Computed values

We ran DFT (r2SCAN) on Ti2CoPd (space group P4/mmm) and found that its density of electronic states g(E) within roughly 0.2 eV on either side of the Fermi level is 0.838 states/eV per atom, its Fermi velocity averaged over the Fermi surface is 2.596 10⁵ m/s, its spin polarization near the Fermi level is 21.43 % and its maximum spin magnetic moment on a single atom is 1.344 μB.
When the (100) facet of Ti5WZn2 (space group I4/mmm) (4.5 Å film) is calculated with BEEF-vdW, the density of electronic states g(E) within roughly 0.2 eV on either side of the Fermi level is 1.519 states/eV per atom.
When the (100) facet of AgAl (space group P4/nmm) (8.6 Å film) is calculated with DFT (PBEsol), the density of electronic states g(E) within roughly 0.2 eV on either side of the Fermi level is 0.397 states/eV per atom.
When a (001) film of Ba2PdGa2 (about 11 Å thick (on the ordered crystal's own axes), with In for the outermost Ga) is calculated with DFT (PBEsol), the density of electronic states g(E) within roughly 0.2 eV on either side of the Fermi level is 0.840 states/eV per atom.
When the (010) facet of Zr2ZnAl (space group Amm2) (10.1 Å film) is calculated with BEEF-vdW, the density of electronic states g(E) within roughly 0.2 eV on either side of the Fermi level is 1.161 states/eV per atom.
When Mn3Fe (space group I4/mmm) is calculated with DFT (r2SCAN) (remark: doubtful), the density of electronic states g(E) within roughly 0.2 eV on either side of the Fermi level is 0.726 states/eV per atom, the spin polarization near the Fermi level is -15.42 % and the maximum spin magnetic moment on a single atom is 2.467 μB.
We ran hybrid DFT (HSE06) on the (001) surface of ZrMoSi (space group Pnma) (4.1 Å film) and found that its density of electronic states g(E) within roughly 0.2 eV on either side of the Fermi level is 0.817 states/eV per atom.
We ran HSEsol on the (10-11) facet of Pd2CuSn4 (space group R-3m) (11.0 Å film) (remark: doubtful) and found that its density of electronic states g(E) within roughly 0.2 eV on either side of the Fermi level is 0.272 states/eV per atom.
We ran r²SCAN+rVV10 on CoTe2 (space group C2/m) and found that its density of electronic states g(E) within roughly 0.2 eV on either side of the Fermi level is 0.360 states/eV per atom.
We ran r²SCAN+SOC on the (100) facet of CaLaZn (space group I4mm) (7.2 Å film) and found that its density of electronic states g(E) within roughly 0.2 eV on either side of the Fermi level is 1.054 states/eV per atom.
We ran DFT (PBEsol) on the (010) facet of Ni3AsS (space group Pmc21) (12.9 Å film) and found that its density of electronic states g(E) within roughly 0.2 eV on either side of the Fermi level is 0.734 states/eV per atom.
When the (10-10) surface of In3Sb2 (space group P-3m1) (8.5 Å film) is calculated with MGGAC, the density of electronic states g(E) within roughly 0.2 eV on either side of the Fermi level is 0.366 states/eV per atom.
When MnFe5Co2 (space group Cmm2) is calculated with DFT (r2SCAN), the density of electronic states g(E) within roughly 0.2 eV on either side of the Fermi level is 0.658 states/eV per atom, the spin polarization near the Fermi level is -56.47 % and the maximum spin magnetic moment on a single atom is 3.534 μB.
When Mg4RhPd2Au (space group R-3m) is calculated with DFT (PBEsol), the density of electronic states g(E) within roughly 0.2 eV on either side of the Fermi level is 0.417 states/eV per atom.
We ran HLE17 on a (0001) thin film of Mg2CuAl (about 13 Å thick (on the ordered crystal's own axes), with Cd for the outermost Mg) and found that its density of electronic states g(E) within roughly 0.2 eV on either side of the Fermi level is 0.381 states/eV per atom.
We ran hybrid DFT (HSE06) on the (110) facet of SrPt2In3 (space group Cmcm) (6.7 Å film) (remark: doubtful) and found that its density of electronic states g(E) within roughly 0.2 eV on either side of the Fermi level is 0.410 states/eV per atom.
When a (001) film of Mg3PtPd (about 9 Å thick ({110} on the underlying tetragonal axes), with Zn for the outermost Mg) is calculated with DFT (r2SCAN), the density of electronic states g(E) within roughly 0.2 eV on either side of the Fermi level is 0.380 states/eV per atom.
We ran hybrid DFT (HSE06) on TiCu4 (space group I4/m) and found that its density of electronic states g(E) within roughly 0.2 eV on either side of the Fermi level is 0.350 states/eV per atom.
When the (100) facet of Zr3SiN (space group Cmcm) (5.1 Å film) is calculated with DFT (LDA), the density of electronic states g(E) within roughly 0.2 eV on either side of the Fermi level is 0.799 states/eV per atom.
We ran N12 on the (010) facet of CaMgNi2In4 (space group Amm2) (6.3 Å film) and found that its density of electronic states g(E) within roughly 0.2 eV on either side of the Fermi level is 0.627 states/eV per atom.
We ran DFT (PBEsol) on TiHfCN (space group P4/mmm) and found that its density of electronic states g(E) within roughly 0.2 eV on either side of the Fermi level is 0.283 states/eV per atom and its Fermi velocity averaged over the Fermi surface is 6.897 10⁵ m/s.
We ran DFT (LDA) on the (110) facet of Bi2Pd (space group Fm-3m) (9.5 Å film) (remark: doubtful) and found that its density of electronic states g(E) within roughly 0.2 eV on either side of the Fermi level is 0.546 states/eV per atom.
We ran DFT (r2SCAN) on a (001) film of La8PdSn2 (about 13 Å thick (on the ordered crystal's own axes), with Lu for the outermost La) and found that its density of electronic states g(E) within roughly 0.2 eV on either side of the Fermi level is 0.894 states/eV per atom.
When the (10-10) surface of Pd7Cu4Ga (space group P-3m1) (7.3 Å film) is calculated with hybrid DFT (HSE06) (remark: doubtful), the density of electronic states g(E) within roughly 0.2 eV on either side of the Fermi level is 0.274 states/eV per atom.